Computed values

When missing O atom with N added, near the boundary of amorphous ZrO2 on amorphous Al2O3 (d_int = 0.1 Å (in a-Al2O3, from interface #1)) is calculated with hybrid DFT (HSE06) (remark: one site in one model; a metastable level; a nearby site is lower; a lower state of another sort isn't counted; includes a wider rearrangement of the stack; an unsure charge correction; this method missed its lab check), the (+4/+3) charge transition level above the a-ZrO2 VBM is 1.36 eV.